Calculated properties

We ran DFT (r2SCAN) on SrLaAu3 in Cmcm and found that its G is 9 GPa and its modulus of elasticity is 25 GPa.